Computed values

| compound | symmetry | theory | result |
|---|---|---|---|
| LaMnNiSi2 | I-4m2, no. 119 | r2SCAN | PDOS(EF) of lanthanum 5d orbitals per eV per atom of La 0.33; PDOS(EF) of lanthanum 4f orbitals per eV per atom of La 0.064; PDOS(EF) of manganese 3d orbitals per eV per atom of Mn 0.37; PDOS(EF) of nickel 3d orbitals per eV per atom of Ni 0.47; PDOS(EF) of silicon 3p orbitals per eV per atom of Si 0.21 |
| BiNb6Te8 | P-3, no. 147 | HSE06 | calculated band-gap energy 0.00 eV |
| K5LiGe2O7 | P21/c | r2SCAN | number of electrons in occupied 3p states per K atom 6.0; potassium 3p band centre (filled states only, valence band top at zero) -11.97 eV; number of electrons in occupied 4s states per Ge atom 0.5; germanium 4s band centre (filled states only, valence band top at zero) -5.96 eV; number of electrons in occupied 4p states per Ge atom 1.0; germanium 4p band centre (filled states only, valence band top at zero) -2.96 eV |
| Ho2O7Si2 | P-1, no. 2 | r2SCAN | B/G ratio 2.46; longitudinal sound velocity 5.83 km/s; sound velocity vT (shear mode) 2.99 km/s; Debye-averaged speed of sound 3.35 km/s; Debye temperature θD 439 K; minimal lattice thermal conductivity (k_min) 1.3 W m-1 K-1 |
| Ga6ScZr2 | P6/mmm, no. 191 | r2SCAN | imaginary part of the interband dielectric function at 3 eV 17; imaginary part of the interband dielectric function at 5 eV 13 |
| Tl5V2Cl12 | P-1 | r2SCAN+U+rVV10 | ΔEf -1.23 eV per atom |
| Ca2I2S | R-3m, no. 166 | HSE06 | calculated band-gap energy 3.70 eV |
| GaIr4Sc3 | R-3m, no. 166 | r2SCAN | principal component of the electric field gradient at the gallium site -0.16 ×10²¹ V/m²; asymmetry parameter of the electric field gradient at Ga 0.00; Ga quadrupolar coupling constant CQ (absolute value) 0.668 MHz; frequency of the uppermost Ga NQR line 0.334 MHz |